First-principles data

crystal; space group; system; functional; remark; result
InP; F-43m, cubic; ordered alloy formed by replacing 1 out of every 8 P atoms with As, In8P7As (F-43m), uncharged cell, stretched in the [111] direction with all other strains free to relax; DFT (r2SCAN); -; "true tensile stress (at 15% tensile strain) 12.1 GPa; true tensile stress (at 16.4% tensile strain) 12.2 GPa; true tensile stress (at 17.5% tensile strain) 12.2 GPa; true tensile stress (at 18.8% tensile strain) 11.8 GPa; true tensile stress (at 20% tensile strain) 11.1 GPa"
ZrO2; Pca21; polar orthorhombic structure, axes b < c < a, in tension along [010], other stresses relaxed; DFT (PBEsol); -; "true tensile stress (at 15% tensile strain) 36.7 GPa; true tensile stress (at 15.7% tensile strain) 36.5 GPa; true tensile stress (at 16.2% tensile strain) 36.2 GPa"
Ag; Fm-3m, cubic; stretched along [211], otherwise unconstrained; RPBE; past the first instability in r2SCAN; "true tensile stress (at 10% tensile strain) 4.58 GPa; true tensile stress (at 12.5% tensile strain) 5.07 GPa; true tensile stress (at 15% tensile strain) 5.35 GPa; true tensile stress (at 17.5% tensile strain) 5.40 GPa; true tensile stress (at 20% tensile strain) 5.33 GPa; true tensile stress (at 22.5% tensile strain) 5.14 GPa"
Al3Zr; I4/mmm, tetragonal; D0₂₃ structure, uniaxial tension along [100], all other stresses relaxed; RPBE; past the first instability in r2SCAN; "true tensile stress (at 12.5% tensile strain) 16.3 GPa; true tensile stress (at 15% tensile strain) 17.7 GPa; true tensile stress (at 17.5% tensile strain) 18.5 GPa; true tensile stress (at 20% tensile strain) 18.8 GPa; true tensile stress (at 20.6% tensile strain) 18.7 GPa"
Ga2O3; R-3c; corundum-type structure, in tension along [10-10], other stresses relaxed; DFT (PBEsol); -; true tensile stress (at 12.5% tensile strain) 15.9 GPa
VN; Fm-3m, cubic; stretched along [100], otherwise unconstrained; RPBE; in r2SCAN the structure is unstable, or nearly so, even before it's strained; "true tensile stress (at 1% tensile strain) 4.69 GPa; true tensile stress (at 2.5% tensile strain) 10.7 GPa; true tensile stress (at 5% tensile strain) 18.2 GPa; true tensile stress (at 7.5% tensile strain) 22.9 GPa; true tensile stress (at 10% tensile strain) 25.5 GPa; true tensile stress (at 12.5% tensile strain) 26.7 GPa"
Mo; Im-3m, cubic; ordered alloy formed by replacing 1 out of every 16 Mo atoms with Cr, Mo15Cr cell in Pm-3m, no net charge, uniaxial-stress tension in [100], other stress components zero; DFT (r2SCAN); run without spin, though a magnetic state lies lower at the highest stress; "true tensile stress (at 12.5% tensile strain) 30.4 GPa; true tensile stress (at 13.8% tensile strain) 29.9 GPa; true tensile stress (at 15% tensile strain) 28.7 GPa"
Ru; P6_3/mmc, hexagonal; ordered alloy formed by replacing 1 out of every 16 Ru atoms with Re, Ru15Re (P-6m2), uncharged cell, stretched in the [0001] direction with all other strains free to relax; DFT (r2SCAN); -; "true tensile stress (at 1% tensile strain) 5.81 GPa; true tensile stress (at 2.5% tensile strain) 14.0 GPa; true tensile stress (at 5% tensile strain) 26.3 GPa; true tensile stress (at 7.5% tensile strain) 36.7 GPa; true tensile stress (at 8.8% tensile strain) 41.0 GPa; true tensile stress (at 10% tensile strain) 44.8 GPa"
PdSi; Pnma; MnP-type structure, axes b < a < c, in tension along [010], other stresses relaxed; DFT (PBEsol); -; "true tensile stress (at 1% tensile strain) 0.72 GPa; true tensile stress (at 2.5% tensile strain) 1.98 GPa; true tensile stress (at 5% tensile strain) 4.34 GPa; true tensile stress (at 7.5% tensile strain) 6.48 GPa; true tensile stress (at 10% tensile strain) 8.61 GPa; true tensile stress (at 12.5% tensile strain) 10.9 GPa"
Si3N4; P31c, trigonal; α-Si3N4 structure type, [2-1-10] uniaxial tensile loading, transverse and shear stresses relaxed; RPBE; -; "true tensile stress (at 1% tensile strain) 3.31 GPa; true tensile stress (at 2.5% tensile strain) 8.22 GPa; true tensile stress (at 5% tensile strain) 16.1 GPa; true tensile stress (at 7.5% tensile strain) 23.6 GPa; true tensile stress (at 10% tensile strain) 30.5 GPa; true tensile stress (at 12.5% tensile strain) 36.6 GPa"
TiO2; I41/amd; anatase structure, in tension along [100], other stresses relaxed; RPBE; -; "true tensile stress (at 1% tensile strain) 1.74 GPa; true tensile stress (at 2.5% tensile strain) 4.27 GPa"
Al3Pd2; P-3m1, trigonal; Ni2Al3-type (D5₁₃), [2-1-10] uniaxial-stress tension; RPBE; -; "true tensile stress (at 1% tensile strain) 1.59 GPa; true tensile stress (at 2.5% tensile strain) 3.85 GPa; true tensile stress (at 5% tensile strain) 7.30 GPa; true tensile stress (at 7.5% tensile strain) 10.3 GPa; true tensile stress (at 10% tensile strain) 12.9 GPa; true tensile stress (at 12.5% tensile strain) 14.9 GPa"
Ge; Fd-3m; ordered alloy with Si on 1 of 32 Ge sites, neutral Ge31Si cell of symmetry I-43m, in tension along [111], other stresses relaxed; RPBE; -; "true tensile stress (at 1% tensile strain) 1.18 GPa; true tensile stress (at 2.5% tensile strain) 2.84 GPa; true tensile stress (at 5% tensile strain) 5.23 GPa; true tensile stress (at 7.5% tensile strain) 7.31 GPa; true tensile stress (at 10% tensile strain) 9.12 GPa; true tensile stress (at 12.5% tensile strain) 10.3 GPa"
Al3Ta; I4/mmm, tetragonal; D022, uniaxial [100] tension under a fixed hydrostatic pressure of 4 GPa, all other stress components relaxed, stress and strain taken as increments from the hydrostatic state; DFT (r2SCAN); -; "true tensile stress (at 1% tensile strain) 2.40 GPa; true tensile stress (at 2.5% tensile strain) 5.94 GPa; true tensile stress (at 5% tensile strain) 11.6 GPa; true tensile stress (at 7.5% tensile strain) 16.7 GPa; true tensile stress (at 10% tensile strain) 20.9 GPa; true tensile stress (at 12.5% tensile strain) 24.1 GPa"
NbP; I4_1md, tetragonal; NbAs prototype, [001] tensile loading, all other stresses zero; DFT (r2SCAN); -; "true tensile stress (at 30% tensile strain) 36.3 GPa; true tensile stress (at 32.5% tensile strain) 36.7 GPa; true tensile stress (at 35% tensile strain) 36.6 GPa; true tensile stress (at 37.5% tensile strain) 35.8 GPa"
ScN; Fm-3m; in tension along [100], other stresses relaxed; DFT (PBEsol); -; "true tensile stress (at 1% tensile strain) 3.61 GPa; true tensile stress (at 2.5% tensile strain) 8.24 GPa"
NbN; Fm-3m, cubic; uniaxial deformation normal to the (100) planes, Poisson effect suppressed; DFT (r2SCAN); in r2SCAN the structure is unstable, or nearly so, even before it's strained; true tensile stress (at 18% tensile strain) 34.1 GPa
Re; P6_3/mmc, hexagonal; stretched along [0001], otherwise unconstrained; RPBE; in r2SCAN the structure is unstable, or nearly so, even before it's strained; "true tensile stress (at 1% tensile strain) 5.43 GPa; true tensile stress (at 2.5% tensile strain) 13.2 GPa; true tensile stress (at 5% tensile strain) 24.9 GPa; true tensile stress (at 7.5% tensile strain) 34.3 GPa; true tensile stress (at 10% tensile strain) 41.7 GPa; true tensile stress (at 12.5% tensile strain) 45.9 GPa"
AlAs; F-43m, cubic; uniaxial deformation normal to the (100) planes, Poisson effect suppressed; DFT (r2SCAN); -; "true tensile stress (at 18% tensile strain) 17.3 GPa; true tensile stress (at 21% tensile strain) 19.3 GPa; true tensile stress (at 24% tensile strain) 21.1 GPa; true tensile stress (at 27% tensile strain) 22.5 GPa; true tensile stress (at 30% tensile strain) 23.7 GPa; true tensile stress (at 33% tensile strain) 24.4 GPa"
HfN; Fm-3m, cubic; stretched along [111], otherwise unconstrained; DFT (PBEsol); past the first instability in r2SCAN; true tensile stress (at 50% tensile strain) 92.9 GPa
HfB2; P6/mmm, hexagonal; AlB2 prototype, [0001] tensile loading, all other stresses zero; DFT (r2SCAN); -; "true tensile stress (at 30% tensile strain) 58.7 GPa; true tensile stress (at 32.5% tensile strain) 58.8 GPa; true tensile stress (at 35% tensile strain) 58.4 GPa; true tensile stress (at 37.5% tensile strain) 57.6 GPa; true tensile stress (at 40% tensile strain) 56.6 GPa"
Mo3Si; Pm-3n, cubic; Cr3Si prototype, [110] tensile loading, all other stresses zero; DFT (r2SCAN); -; "true tensile stress (at 15% tensile strain) 29.2 GPa; true tensile stress (at 17.5% tensile strain) 30.4 GPa"
V; Im-3m; in tension along [111], other stresses relaxed; DFT (r2SCAN); past the first instability in r2SCAN; "true tensile stress (at 27.5% tensile strain) 28.3 GPa; true tensile stress (at 30% tensile strain) 30.4 GPa; true tensile stress (at 32.5% tensile strain) 32.0 GPa; true tensile stress (at 35% tensile strain) 33.3 GPa; true tensile stress (at 37.5% tensile strain) 33.9 GPa; true tensile stress (at 40% tensile strain) 33.9 GPa"
NiSi2; Fm-3m, cubic; fluorite structure, uniaxial tension along [110], all other stress components relaxed; DFT (PBEsol); past the first instability in r2SCAN; "true tensile stress (at 17.5% tensile strain) 20.3 GPa; true tensile stress (at 20% tensile strain) 21.8 GPa; true tensile stress (at 22.5% tensile strain) 21.9 GPa; true tensile stress (at 23.2% tensile strain) 21.8 GPa; true tensile stress (at 23.8% tensile strain) 21.7 GPa; true tensile stress (at 24.4% tensile strain) 21.6 GPa"